DFT results

According to r2SCAN meta-GGA, Pd6CuAuIn2 (P-1) ((001) in-plane biaxial strain of -0.8%) has a DOS near E_F (about ±0.4 eV) of 0.368 states/eV per atom, an energy relative to the unstrained structure of 1.742 meV per atom and a direction-averaged in-plane stress σ_ip (positive for tension) of -2.293 GPa.
According to HSE06 hybrid DFT, CoPd3In2 (Cm) has a DOS near E_F (about ±0.4 eV) of 0.297 states/eV per atom, a spin polarisation near the Fermi level of -2.59 % and a maximum site-projected spin moment of 1.971 Bohr magnetons.
According to mBEEF, Mg6MnAs2 (P-62c) (remark: not the ground state) has a DOS near E_F (about ±0.4 eV) of 0.449 states/eV per atom, a spin polarisation near the Fermi level of -57.47 % and a maximum site-projected spin moment of 4.015 Bohr magnetons.
According to DFT-LDA, VSnTeS2Se (Cm) (on the lattice of NbSnTeS2Se) has a DOS near E_F (about ±0.4 eV) of 0.623 states/eV per atom, a spin polarisation near the Fermi level of 36.95 % and a maximum site-projected spin moment of 0.967 Bohr magnetons.
According to WC, Ni2Pd4Cu3In3 (P3m1) has a DOS near E_F (about ±0.4 eV) of 0.575 states/eV per atom.
At the r2SCAN meta-GGA level, C4N5S3 (P-1) (under 4.5 GPa) shows a DOS near E_F (about ±0.4 eV) of 0.143 states/eV per atom.
According to HISS, V11Co (Immm) (-2.4% uniaxial strain parallel to [001]) has a DOS near E_F (about ±0.4 eV) of 0.867 states/eV per atom.
According to SCAN, Sc6AlGaO (I-4m2) has a DOS near E_F (about ±0.4 eV) of 0.963 states/eV per atom.
At the rVV10 level, ReW3S7Te (P3m1) (remark: doubtful) shows a DOS near E_F (about ±0.4 eV) of 0.343 states/eV per atom, a spin polarisation near the Fermi level of 10.84 % and a maximum site-projected spin moment of 0.370 Bohr magnetons.
According to r2SCAN meta-GGA, ZrPtGe (Pnma) (ε_biax = +1% in the (001) plane, all other strains zero) has a DOS near E_F (about ±0.4 eV) of 0.254 states/eV per atom, an energy relative to the unstrained structure of 4.003 meV per atom and a direction-averaged in-plane stress σ_ip (positive for tension) of 3.830 GPa.
At the vdW-DF2 level, Y2V2O7 (Fd-3m) (+2.25% biaxial strain in the (111) plane) shows a DOS near E_F (about ±0.4 eV) of 0.425 states/eV per atom, a spin polarisation near the Fermi level of 93.53 % and a maximum site-projected spin moment of 0.997 Bohr magnetons.
At the optB88-vdW level, Cr4CP3 (C2) shows a DOS near E_F (about ±0.4 eV) of 0.701 states/eV per atom.
At the DFT (PBEsol) level, Ba4Ti3Se10 (I4/mmm) shows a DOS near E_F (about ±0.4 eV) of 0.294 states/eV per atom.
According to r2SCAN meta-GGA, Fe2Al3Sn (Fd-3m) has a DOS near E_F (about ±0.4 eV) of 0.662 states/eV per atom.
According to r²SCAN+D3(BJ), W3MoSe4Te4 (Pm) ((001) in-plane biaxial strain of -3%) has a DOS near E_F (about ±0.4 eV) of 0.260 states/eV per atom, an energy relative to the unstrained structure of 28.28 meV per atom and a direction-averaged in-plane stress σ_ip (positive for tension) of -6.363 GPa.
At the GFN1-xTB (tight binding) level, NbW3S7Se (P3m1) ((0001) in-plane biaxial strain of -0.75%) shows a DOS near E_F (about ±0.4 eV) of 0.324 states/eV per atom.
According to WC, Ca8Ni3Pt (Pm) (-2.4% uniaxial strain along [001]) has a DOS near E_F (about ±0.4 eV) of 0.758 states/eV per atom.
At the revTPSS level, SnGeSeTe (R-3m) (R-3m chemical order, 38% hetero-pairs) shows a DOS near E_F (about ±0.4 eV) of 0.082 states/eV per atom.
According to AM05, Hf2TaVCr8 (P-4m2) has a DOS near E_F (about ±0.4 eV) of 0.798 states/eV per atom.
At the DFT (PBEsol) level, NaLiCuF6 (P-31m) shows a DOS near E_F (about ±0.4 eV) of 0.807 states/eV per atom, a spin polarisation near the Fermi level of -26.66 % and a maximum site-projected spin moment of 1.052 Bohr magnetons.
At the HSE03 level, Sr7Bi3O2 (I4/mmm) shows a DOS near E_F (about ±0.4 eV) of 0.359 states/eV per atom.
According to DFT (PBEsol), V2WN3 (P3) has a DOS near E_F (about ±0.4 eV) of 0.594 states/eV per atom.
According to HSE06 hybrid DFT, Ba3Fe2GeO9 (P-3m1) (remark: doubtful) has a DOS near E_F (about ±0.4 eV) of 0.141 states/eV per atom.
At the DFT (PBEsol) level, MoIr (Pnma) shows a DOS near E_F (about ±0.4 eV) of 0.774 states/eV per atom and a structural energy difference relative to the Pmma form of 37.95 meV per atom.
At the GAM level, Cu2Al9 (P2_1/c) shows a DOS near E_F (about ±0.4 eV) of 0.347 states/eV per atom.
At the r2SCAN meta-GGA level, Ti5Co6Cu (Immm) (-3% uniaxial strain parallel to [001]) shows a DOS near E_F (about ±0.4 eV) of 0.755 states/eV per atom, an energy relative to the unstrained structure of 4.675 meV per atom and a longitudinal stress in uniaxial tension (+) or compression (−) of -4.569 GPa.
At the DFT-LDA level, MgTi2O4 (Fd-3m) (-3.6% biaxial strain in the (111) plane, other dimensions held) shows a DOS near E_F (about ±0.4 eV) of 0.524 states/eV per atom.
According to r2SCAN meta-GGA, Sn2ZnSSe2 (Cmc2_1) (same cell size and shape as Cd2ZnSSe2) has a DOS near E_F (about ±0.4 eV) of 0.132 states/eV per atom.
According to optB88-vdW, C20H16Br4FeS8Se8 (P-1) ((010) in-plane biaxial strain of -2.4%) has a DOS near E_F (about ±0.4 eV) of 0.123 states/eV per atom, a spin polarisation near the Fermi level of -43.30 % and a maximum site-projected spin moment of 3.560 Bohr magnetons.
At the r2SCAN meta-GGA level, Sr3CaAg8 (C2) shows a DOS near E_F (about ±0.4 eV) of 0.374 states/eV per atom.
At the vdW-DF-C09 level, Zr2TiPd2Si3 (Cmc21) (on the lattice of Zr2TiCo2Si3) shows a DOS near E_F (about ±0.4 eV) of 0.460 states/eV per atom.
At the DFT (PBEsol) level, Mn3Se4 (Fd-3m) (remark: not the ground state; doubtful: two programs disagree under PBEsol) shows a DOS near E_F (about ±0.4 eV) of 0.873 states/eV per atom.